First-principles data

Ta2Fe3Co (R-3m, #166)
functional: r²SCAN
net magnetic moment μ: 0.0 Bohr magnetons per atom

AgPdSe2 (R-3m, #166)
functional: r²SCAN
ε_2 at 3 eV excluding the intraband (Drude) term: 3.0
ε_2 at 5 eV excluding the intraband (Drude) term: 5.7

CuSbO3F (P-1)
functional: r²SCAN+U
computed band-gap energy: 1.7 eV

CaCuTi(PO4)3 (R3c, #161)
functional: r²SCAN
Bader partial charge averaged over Ca sites: 1.69 e
Bader partial charge averaged over Cu sites: 1.64 e
Bader partial charge averaged over Ti sites: 2.46 e
Bader partial charge averaged over P sites: 3.90 e
Bader partial charge averaged over O sites: -1.46 e